Calculated properties

r2SCAN meta-GGA run on HfTiGe2O8 (Cmm2) finished: calculated energy band gap = 2.26 eV
r2SCAN meta-GGA run on ordered AlAs0.75Sb0.25 (Pmm2) finished: average electron effective mass = 0.25 mₑ